* cubic Nb3Sn (100)/cubic CdO (100): r2SCAN+rVV10 with HSE06 band edges (remark: this method failed a lab check: a barrier's change between two metals on one substrate) Schottky barrier to the conduction band -0.92 eV, Schottky barrier to the valence band 1.79 eV
* Ta5Si3/InGaP2 (001) interface: r2SCAN with HSE06 band edges (remark: this method failed its lab check) Schottky barrier to the conduction band 0.52 eV, Schottky barrier to the valence band 1.22 eV
* Pm-3m ZrRh3(100) on C2/m Sc2Si2O7(110): r2SCAN+rVV10 with HSE06 band edges (remark: this method failed a lab check: a barrier's change between two metals on one substrate) Schottky barrier to the conduction band 1.63 eV, Schottky barrier to the valence band 4.76 eV
* tetragonal Ti2N (110)/trigonal TiS2 (0001): r2SCAN+rVV10 with HSE06 band edges (remark: this method failed a lab check: a barrier's change between two metals on one substrate) Schottky barrier to the conduction band 0.23 eV, Schottky barrier to the valence band 0.38 eV
* RuB2/InGaP2 (110) interface: r2SCAN with HSE06 band edges (remark: this method failed its lab check) Schottky barrier to the conduction band 0.72 eV, Schottky barrier to the valence band 1.01 eV
* WN/AlGaN2 (10-10) interface: r2SCAN with HSE06 band edges (remark: this method failed its lab check) Schottky barrier to the conduction band 1.61 eV, Schottky barrier to the valence band 2.57 eV
* Mo3Ga on Si(111): r2SCAN with HSE06 band edges (remark: this method failed its lab check) Schottky barrier to the conduction band 0.39 eV, Schottky barrier to the valence band 0.73 eV
* Sc3Si5/AlGaSb2 (110) interface: r2SCAN with HSE06 band edges (remark: this method failed a lab check: a barrier's change between two contacts on one III–V crystal; this method failed a lab check: a barrier's change between two nitrides or other such compounds on Si or Ge) Schottky barrier to the conduction band 0.39 eV, Schottky barrier to the valence band 0.46 eV
* cubic Nb3Pt (111)/rhombohedral YOF (0001): r2SCAN+rVV10 with HSE06 band edges (remark: this method failed a lab check: a barrier's change between two metals on one substrate) Schottky barrier to the conduction band 2.23 eV, Schottky barrier to the valence band 4.43 eV
* Fm-3m Ir(111) on Fm-3m SrTe(100): r2SCAN+rVV10 with HSE06 band edges (remark: this method failed a lab check: a barrier's change between two metals on one substrate) Schottky barrier to the conduction band 0.66 eV, Schottky barrier to the valence band 1.53 eV
* LaPt5/GaAs (110) interface: r2SCAN with HSE06 band edges (remark: this method failed its lab check) Schottky barrier to the conduction band 0.68 eV, Schottky barrier to the valence band 0.54 eV
* La-terminated La2SiO5 (010)–Ag (111) interface: r2SCAN+rVV10 with HSE06 band edges Schottky barrier to the conduction band 2.81 eV